Crystal  System  Theory  Remark  Result
methylated amorphous SiO2 (a model of SiOCH), with 2.8 Si-CH3 and 1.4 OH per nm², carrying the product of O-H* + WCl5 → O-WCl4* + HCl  H2 adsorbed, 1.45 nm² cell  transition-state theory on HSE06-D3(BJ)//r2SCAN+rVV10  not checked against measurements; one patch of a glass that a learned potential made; the reference surface relaxed to a lower form; the slab may have a lower form  log10 of the molecular desorption rate constant in s⁻¹ at 150 °C 12.1; log10 of the molecular desorption rate constant in s⁻¹ at 250 °C 12.0; log10 of the molecular desorption rate constant in s⁻¹ at 350 °C 11.9; log10 of the molecular desorption rate constant in s⁻¹ at 450 °C 11.8
NH2/OH/NH-terminated amorphous Si2N2O (1.7, 3.4 and 3.4 groups/nm², respectively)  reaction N-H* + RuCp2 → N-Ru(C5H5)* + CpH (RuCp2 = bis(cyclopentadienyl)ruthenium), 1.18 nm² cell  HSE06-D3(BJ)//r2SCAN+rVV10  r2SCAN+rVV10 missed its lab check on barriers; its edge-sharing tetrahedra may be unusually reactive; one patch of a glass that a learned potential made; the slab has a lower form  barrier height measured from the adsorbed state 2.59 eV; E_TS relative to the separated reactants 1.73 eV
clean (100)-oriented TiN surface  reaction [C6H6N]* + Ru(acac)2(CO)2 → [C6H6N]Ru(acac)2(CO)* + CO (Ru(acac)2(CO)2 = bis(acetylacetonato)dicarbonylruthenium) at a full inhibitor layer of aniline (bound by aniline → C6H6N* + ½ H2; 4.5 per nm²), less one molecule per cell,, 1.78 nm² cell, gas at 10 Pa  transition-state theory on rev-vdW-DF2//r2SCAN+rVV10  not checked against measurements; with estimated vibrations  log10 of the net turnover frequency in s⁻¹ at 150 °C, neglecting competing reactions -31.3; log10 of the net turnover frequency in s⁻¹ at 250 °C, neglecting competing reactions -26.4; log10 of the net turnover frequency in s⁻¹ at 350 °C, neglecting competing reactions -22.9
clean copper (111) surface  reaction [C2H3O2]* + Hf(OiPr)4 → OiPr* + [C2H3O2]Hf(OiPr)3* (Hf(OiPr)4 = tetraisopropoxohafnium) at a full inhibitor layer of acetic acid (bound by AcOH → C2H3O2* + ½ H2; 6.7 per nm²), 1.48 nm² cell  r2SCAN+rVV10  -  shorter of the two Hf-O distances involved in the reaction at the transition state 2.06 Å; reacting Hf-O distance at the transition state (longer of two) 3.08 Å; O–Cu distance between the reacting atoms in the transition state 1.98 Å
disordered RuO2 adlayer on Ru(0001) with surface OH coverage of 3.8 per nm² (model of native RuOx on Ru)  reaction [C4H9S]* + MoCl5 → Cl* + [C4H9S]MoCl4 at a full inhibitor layer of butanethiol (bound by BuSH + OH* → C4H9S* + H2O; 3.8 per nm²), 1.57 nm² cell  r2SCAN+rVV10  not checked against measurements; one patch of a glass that a learned potential made  energy of the separated products relative to the separated reactants 0.32 eV
a-Al2O3 with an OH site density of 7.2 sites/nm²  reaction C8H11O3Si* + H* → C8H12O3Si at a full inhibitor layer of trimethoxy(phenyl)silane (bound by SiPh(OMe)3 + H* → SiC8H11O2* + CH4O; 1.8 per nm²), 1.11 nm² cell  r2SCAN+rVV10  this method missed its lab check on layers' densities and losses; one patch of a glass that a learned potential made; the slab has a lower form  activation energy barrier 0.64 eV; ΔE_rxn (adsorbed products) 0.64 eV; energy change of reaction, with the gaseous product released from the surface 2.05 eV; product desorption energy 1.42 eV
bare Pt(111)  reaction C4H7O* → C4H6O + H* at a full inhibitor layer of butanal (bound by butanal → C4H7O* + ½ H2; 5.4 per nm²), 1.67 nm² cell  transition-state theory on r2SCAN+rVV10  this method missed its lab check on layers' densities and losses; the reference surface relaxed to a lower form  Arrhenius activation energy for the forward reaction (250 °C) 0.90 eV; log10 of the forward-reaction A-factor (in 1/s) at 250 °C 12.8; log10(k_f/s⁻¹) at 250 °C 4.2; decadic logarithm of the reverse reaction rate constant, k in s⁻¹, at 250 °C 6.4
bare Ru(0001)  tricarbonyl(trimethylenemethane)ruthenium adsorbed on a full inhibitor layer of (dimethylamino)dimethyl(octyl)silane (bound by SiMe2(nOct)(NMe2) → SiC12H28N* + ½ H2; 1.9 per nm²), less one molecule per cell,, 1.57 nm² cell  optB88-vdW//r2SCAN+rVV10  not checked against measurements; it binds more strongly between the inhibitors; the reference layer relaxed to a lower form  adsorption energy of the intact molecule, negative when bound -0.57 eV
wurtzite-structure (B4) CoO(0001) with 5.7 bridging OH per nm², standing in for the native oxide of cobalt  reaction [C4H9S]* + MoCl5 → Cl* + [C4H9S]MoCl4 at a full inhibitor layer of butanethiol (bound by BuSH + OH* → C4H9S* + H2O; 5.7 per nm²), 1.40 nm² cell, gas at 10 Pa  transition-state theory on HSE06-D3(BJ)//r2SCAN+rVV10  not checked against measurements; from a constrained structure, not a true saddle; its electronic state is in doubt; the top may be a constrained point on the way into the layer; with estimated vibrations  base-10 logarithm of the unimolecular rate constant from the adsorbed state in s⁻¹ at 400 °C -4.5; log10 of the reactive sticking probability at 400 °C -19.8
bare Mo(110)  reaction MoF6 → MoF5* + F* at a full inhibitor layer of acetic acid (bound by AcOH → C2H3O* + O* + ½ H2; 3.9 per nm²), 1.54 nm² cell, gas at 10 Pa  transition-state theory on rev-vdW-DF2//r2SCAN+rVV10  not checked against measurements; from a constrained structure, not a true saddle; the adsorbed precursor is ionized, so this holds only at about one per cell; with estimated vibrations  base-10 logarithm of the unimolecular rate constant from the adsorbed state in s⁻¹ at 400 °C 10.2
amorphous HfO2 with 6.7 OH per nm²  tetrakis(dimethylamido)hafnium adsorbed on a full inhibitor layer of dichlorodimethylsilane (bound by SiMe2Cl2 + H* → SiC2H6Cl* + HCl; 3.3 per nm²), 1.19 nm² cell  optB88-vdW//r2SCAN+rVV10  not checked against measurements; one patch of a glass that a learned potential made  adsorption energy of the intact molecule, negative when bound -0.99 eV
clean rhodium (111) surface  reaction MoOCl4 → MoOCl3* + Cl*, 0.99 nm² cell, gas at 10 Pa  transition-state theory on optB88-vdW//r2SCAN+rVV10  r2SCAN+rVV10 missed its lab check on sticking probabilities; a lower, reacted state exists; an upper limit; its electronic state is in doubt; no saddle was found; r2SCAN+rVV10's magnetism here may be an artefact  log10 of the reactive sticking probability at 250 °C 0.0
a-Ta2O5 with an OH site density of 4.7 sites/nm²  reaction O-[C5H13O2Si]* + MoCl5 → O-MoCl4* + [C5H13O2Si]Cl at a full inhibitor layer of trimethoxy(propyl)silane (bound by Si(nPr)(OMe)3 + H* → SiC5H13O2* + CH4O; 1.6 per nm²), 1.27 nm² cell  optB88-vdW//r2SCAN+rVV10  not checked against measurements; an unconfirmed saddle; one patch of a glass that a learned potential made; the slab has a lower form  E_TS relative to the separated reactants 0.44 eV; barrier height measured from the adsorbed state 1.73 eV
bare cubic TaN(100), distorted  reaction BuSH → SH* + C4H9* (BuSH = butanethiol), 1.54 nm² cell  r2SCAN+rVV10  its electronic state is in doubt; the ideal slab's distortion is peculiar to this cell  net Bader charge of the reacting C atom at the TS -0.17 e; net Bader charge of the reacting S atom at the TS -0.34 e
bare C54-TiSi2(001)  reaction C5H7O2* + H2O → Hacac + OH* at a full inhibitor layer of acetylacetone (enol) (bound by Hacac → C5H7O2* + H*; 2.6 per nm²), 1.57 nm² cell, gas at 10 Pa  transition-state theory on optB88-vdW//r2SCAN+rVV10  r2SCAN+rVV10 missed its lab check on layers' densities and losses; the slab has a lower form  log10 of the reactive sticking probability at 250 °C -12.6
clean tungsten (110) surface  reaction HfCl4 → HfCl3* + Cl* at a full inhibitor layer of 1-octanethiol (bound by OctSH → C8H17S* + ½ H2; 6.1 per nm²), 1.48 nm² cell  rev-vdW-DF2//r2SCAN+rVV10  not checked against measurements  ΔE_rxn (separated reactants → adsorbed products) 2.83 eV